1. ZnO (F-43m): HISS highest Γ-point phonon frequency of the simulation cell 586.1 1/cm
2. AlNiRuMn (#216), +0.75% uniaxial deformation along [001]: DFT (PBEsol) (remark: without LO-TO splitting) highest optical phonon frequency at Γ 329 1/cm
3. Cu3BaO4 (#65), +1.5% uniaxial deformation along [001]: sX-LDA (remark: doubtful) largest local spin magnetic moment μ_spin 0.778 μ_B
4. Cu4Hg (#87): hybrid DFT (HSE06) (remark: without LO-TO splitting) highest optical phonon frequency at Γ 183 1/cm
5. SrCaAu2Al2 (P-3m1), on the lattice of SrCaAu2Ga2: DFT (PBEsol) average DOS within approximately ±0.2 eV of the Fermi level 0.636 states/eV per atom, orientationally averaged unscreened plasma frequency 4.754 eV, Drude ħω_p (ab-plane component) 5.242 eV, Drude plasma frequency for light polarized along c 3.583 eV, (ρλ)_avg over directions 13.14 10⁻¹⁶ Ω m², (ρλ)_ab 11.14 10⁻¹⁶ Ω m²
6. Nb2V3Al (R-3m): HSE12s bulk elastic modulus 193 GPa
7. GaAl3Au4Mg4 (#215): AM05 E_f -0.32 eV per atom
8. Sr4PbS5 (I4/m): DFT (PBEsol) bulk elastic modulus 55 GPa
9. Rh5CoNb2 (#139): hybrid DFT (HSE06) E_f -0.52 eV per atom
10. ZrS (P4/nmm): rSCAN (remark: doubtful) average electron speed at the Fermi level 4.837 10⁵ m/s
11. CsRbHOCl (P1), -0.75% biaxial strain in the (001) plane: MACE-MPA-0 (machine-learned potential) (remark: without LO-TO splitting) highest optical phonon frequency at Γ 3684 1/cm
12. zinc-blende MgSe (#216): WC average volume per atom 26.2 A^3/atom
13. weberite-type La3TaO7 (Cmcm), -1% uniaxial strain along [100]: DFT (r2SCAN) unit-cell edge length a 11.09 Å, cell length b 7.612 Å, lattice constant c 7.806 Å, mass density 7.155 g/cm^3, average distance from each atom to its closest neighbor 2.158 Å, shortest Ta–X distance (X in the first shell) 1.989 Å
14. K2PtSe2 (Immm), on the lattice of K2PtS2: CAM-B3LYP calculated minimum direct energy gap 5.724 eV
15. Pb2Ge3Si3 (#6): DFT (PBEsol) bulk elastic modulus 58 GPa
16. Co3Ni2Ag (#123): DFT (PBEsol) average DOS within approximately ±0.2 eV of the Fermi level 1.276 states/eV per atom, spin polarization around the Fermi energy -77.72 %, Voigt–Reuss–Hill shear modulus 84.32 GPa, polycrystalline Young's modulus (Hill) 221.9 GPa, second-order elastic constant C11 370.7 GPa, second-order elastic constant C12 95.60 GPa